hydroxylated α-Al2O3(0001), with 15.3 bridging OH per nm², C atom (in a molecule with no bond to the surface; bonded to 3 C and Ru; one of 2 alike) of intact adsorbed tricarbonyl(2,3-dimethylbutadiene)ruthenium, coverage 0.73 per nm² / HSE06 ΔSCF on r²SCAN+rVV10 geometries (remark: its lab check passed, but had no case like this) / C 1s core-level binding energy (CLBE, from the surface's pre-adsorption vacuum level, aligned to one measured peak): 289.76 eV
Ru(0001) slab with an ordered (2×2) overlayer of O adatoms in threefold hcp positions (¼ monolayer), C atom (bonded to 3 F, and to Ru of the surface) of intact adsorbed CF3, coverage = 0.99/nm2 / PBEsol ΔSCF on r²SCAN+rVV10 geometries (remark: its lab check passed, but had no case like this) / binding energy of the C 1s photoemission line (zero at the Fermi level, calibrated using one measured line): 288.97 eV
(101)-oriented α-cristobalite SiO2 with a single-silanol surface concentration of 4.9 × 10¹⁴ cm⁻², C atom (in C4H11GaN2; bonded to 3 H and N; one of 3 alike) of the adsorbed product of the step O-Ga(NMe2)2* + H → O-Ga(NMe2)(NMeCH2)* + H2 (earlier: Ga(NMe2)3 monomer binds at O-H and loses NMe2 as HNMe2), coverage = 0.61/nm2 / PBEsol ΔSCF on r²SCAN+rVV10 geometries (remark: its lab check passed, but had no case like this; the product may have lower forms) / C 1s core-level binding energy (CLBE, from the surface's pre-adsorption vacuum level, aligned to one measured peak): 291.47 eV
clean β-Si3N4(0001) surface, C atom (bonded to 3 H and N; C-N 1.50 Å) of intact adsorbed Ta(NMe2)5, coverage = 0.67/nm2 / PBEsol ΔSCF on r²SCAN+rVV10 geometries (remark: its lab check passed, but had no case like this; the surface is metastable, as it has a lower form; at best metastable, as a reacted form is lower) / C 1s core-level binding energy (CLBE, from the surface's pre-adsorption vacuum level, aligned to one measured peak): 290.38 eV
adsorbate-free Pt (111) facet, C atom (bonded to 3 H and C; one of 2 alike) of intact adsorbed iPrOH, coverage = 0.94/nm2 / PBEsol ΔSCF on r²SCAN+rVV10 geometries / binding energy of the C 1s photoemission line (zero at the Fermi level, calibrated using one measured line): 284.02 eV
hydroxylated monoclinic HfO2(-111) surface (2.3 terminal OH/nm², 2.3 bridging OH/nm²), C atom (bonded to 3 H and Si; C-Si 1.87 Å) of intact adsorbed SiMe2Cl2, coverage = 0.76/nm2 / r²SCAN ΔSCF on r²SCAN+rVV10 geometries (remark: its lab check passed, but had no case like this; partly dissociated, with a bond stretched by over 18%; at best metastable, as a reacted form is lower) / C 1s core-level binding energy (CLBE, from the surface's pre-adsorption vacuum level, aligned to one measured peak): 289.30 eV
Si(100)-(2×1) with two F atoms per dimer, one at each end, C atom (in C2H8NSi; bonded to 3 H and N; one of 2 alike) of reacted SiH3(NMe2) (split into C2H8FNSi (with F from the slab, with no bond to the surface) and H (on Si)), coverage = 0.85/nm2 / HSE06 ΔSCF on r²SCAN+rVV10 geometries (remark: its lab check passed, but had no case like this; other products may be lower) / C 1s core-level binding energy (CLBE, from the surface's pre-adsorption vacuum level, aligned to one measured peak): 291.45 eV
adsorbate-free Mo (110) facet, C atom (bonded to H, 2 C and Ru; one of 5 alike) of intact adsorbed RuCp2, coverage = 0.89/nm2 / PBEsol ΔSCF on r²SCAN+rVV10 geometries (remark: its lab check passed, but had no case like this; partly dissociated, with a bond stretched by over 18%) / binding energy of the C 1s photoemission line (zero at the Fermi level, calibrated using one measured line): 284.73 eV